At the r2SCAN+rVV10 level, the band of the O-H stretch of hydrogen-bonded OH bonded to two Zn (one mode per cell) at the reacting site after the step O-H* + Si(OEt)4 → O-Si(OEt)3* + EtOH on amorphous InGaZnO₄ with 6.9 OH/nm² (1.2 nm² surface cell) (remark: one small patch, and a learned potential made the glass; the product may have lower forms) shows a mean length of the stretching bonds of 0.973 Å, a Cartesian force constant between the bond's two atoms (along the bond) of 44.0 eV/Å² and a hydrogen-bond length from H to O of 1.87 Å.
According to r2SCAN ΔSCF on r2SCAN+rVV10 geometries, an N atom (in C8H25N4Sn; bonded to 2 C and Sn) of reacted Sn(NMe2)4 (turned into C8H25N4Sn (with H from the slab, on Hf and O)) on hydroxylated monoclinic HfO2(001), with 7.6 bridging OH per nm² (coverage 0.95 per nm²) (remark: not checked against measurements; other products may be lower) has a core-level N 1s binding-energy shift (relative to N bonded to 2 C and Sn in gaseous Sn(NMe2)4) of -0.36 eV, an initial-state part of the N 1s shift (relative to N bonded to 2 C and Sn in gaseous Sn(NMe2)4) of 0.49 eV and a final-state (screening) part of the N 1s shift (relative to N bonded to 2 C and Sn in gaseous Sn(NMe2)4) of -0.85 eV.
According to r²SCAN, an O atom (bonded to 2 In and 2 Zn; 2.61 Å from the defect) (the lower in shift of 2 such) at interstitial H (charge -1; as H on metal; nearest metals In at 1.9 Å, In at 2.0 Å, Zn at 2.3 Å, Zn at 2.8 Å and In at 3.2 Å) in amorphous In-Ga-Zn-O (In:Ga:Zn = 3:1:2) (remark: not checked against measurements; a learned potential made the glass; usually not the lowest form at this charge; without the cell's charged background, about 0.2 eV higher per unit of positive charge; with the core hole its sign may differ) has an initial-state O 1s binding-energy shift (relative to its element's mean in the defect-free film) of -0.01 eV and an initial-state O 1s binding-energy shift (relative to the same atom without the defect) of -0.34 eV.
At the r2SCAN+rVV10 level, a shorted capacitor of wurtzite Al0.67Sc0.33N (0001) on Ti-ended TiN(111) and under W(110) (8 cation planes thick, ordered alloy with zigzag chains of the rarer cation, rock-salt TiN and bcc W strained to fit the film, abrupt single-domain model, at the top electrode) (remark: this method missed its lab check; the bottom electrode is strained by up to 5.6%; includes any change in the interface's bonding) shows a change in the electron barrier on polarization switching (pointing away from the electrode minus toward it) of -0.46 eV and an effective screening length of -0.018 Å.